At the r2SCAN+rVV10 level, RuO4 adsorbed on a full inhibitor layer of trimethoxy(propyl)silane (bound by Si(nPr)(OMe)3 → SiC6H15O3* + ½ H2; 1.9 per nm²) on bare (0001) face of ruthenium (lateral cell area: 1.57 nm²) shows a closest approach of the molecule's O to any surface Ru atom of 2.03 Å, a Δz of the precursor's Ru from the undisturbed layer's top heavy atom, positive above it of -2.5 Å and a net Bader charge of the adsorbed molecule of -2.15 e.